DFT results

With LAK on r2SCAN geometries, we obtain for an O atom (bonded to 1 In, 1 Ga and 2 Zn; 3.81 Å from the defect) at interstitial H (charge -1; as a hydroxyl; nearest metals Zn at 2.4 Å, Zn at 2.5 Å, Zn at 2.7 Å, In at 3.2 Å and Ga at 3.3 Å) in amorphous InGaZnO4 of low density (5.53 g/cm³) (remark: such values missed their lab check; a learned potential made the glass; it may ionize in a larger cell; metals trap two of the electrons, and in HSE06 such forms are almost never as stable as charge +1; includes a lasting rearrangement of the glass) a ¹⁷O quadrupolar coupling constant C_Q of -2.37 MHz.